Task: estimate the HSE06 result for a neutral missing Nb atom (V<sub>Nb</sub>) (site 3 of 3) in orthorhombic TaNb<sub>3</sub>N<sub>4</sub> in Amm2 (24-atom host supercell, chemical potentials taken from the elemental phases) (remark: doubtful: it includes the strain energy of another functional's geometry).
Answer: formation energy 4.44 eV

Q: What does PBEsol+DMFT give for tetragonal RhCo<sub>2</sub>(100) surface in P4/nmm (slab thickness = 3.9 Å)?
A: The largest lasting moment of a d shell in the paramagnet is 1.374 μB, the largest instantaneous moment of a d shell is 1.822 μB and the mass enhancement of the quasiparticles is 3.313.

Task: estimate the HSE06 result for tetragonal TaCuZn<sub>2</sub> in P4/mmm.
Answer: density of states within about 0.2 eV of the Fermi level 0.274 states/eV per atom and mean Fermi velocity 9.305 10⁵ m/s

Q: What does r²SCAN give for monoclinic Fe<sub>4</sub>Pt<sub>3</sub>Pd<sub>2</sub>(100) surface in C2/m (slab thickness = 8.0 Å) (remark: doubtful)?
A: The spin polarisation near the Fermi level is -60.78 %.